Simulation summary

When Rb2RhAgH6 [P-3m1] is calculated with r²SCAN shifted to the HSE06 gap, the ordinary refractive index at 589 nm is 1.86 and the c-axis refractive index at 589 nm is 2.21.

When Hg3Ta2(SO4)F10 [Fdd2] is calculated with r²SCAN+rVV10 shifted to the HSE06 gap, the RI at 589 nm (along a) is 2.04, the refractive index n along [010] at λ = 589 nm is 2.06 and the c-axis refractive index at 589 nm is 1.75.

We ran r²SCAN+rVV10 shifted to the HSE06 gap on Al(C4O4)(OH)·3H2O [P-1] and found that its RI at 589 nm (vibration direction 28° from a) is 1.47, its principal refractive index at 589 nm (52° from b) is 1.86 and its RI at 589 nm (18° from the c axis) is 1.88.

We ran r²SCAN shifted to the HSE06 gap on BaReO4F [C2/m] and found that its RI at 589 nm (vibration direction 21° from a) is 1.75, its refractive index n along [010] at λ = 589 nm is 1.75 and its RI at 589 nm (29° from the c axis) is 1.78.

We ran r²SCAN+U shifted to the HSE06 gap on LiCoGaF6 [P42nm] and found that its ordinary refractive index at 589 nm is 1.48 and its c-axis refractive index at 589 nm is 1.50.

When ordered Ba2SiTe2.5Se1.5 [P1] is calculated with r²SCAN+rVV10 shifted to the HSE06 gap, the RI at 589 nm (vibration direction 43° from a) is 2.63, the principal refractive index at 589 nm (47° from b) is 2.70 and the c-axis refractive index at 589 nm is 2.80.

We ran r²SCAN+rVV10 shifted to the HSE06 gap on AcIClF [R3m] and found that its ordinary refractive index at 589 nm is 1.94 and its c-axis refractive index at 589 nm is 1.96.

When C6H6Cl2CuN4 [P21] is calculated with r²SCAN+rVV10 shifted to the HSE06 gap, the RI at 589 nm (vibration direction 13° from a) is 1.73, the RI at 589 nm (16° from the c axis) is 1.93 and the refractive index n along [010] at λ = 589 nm is 2.01.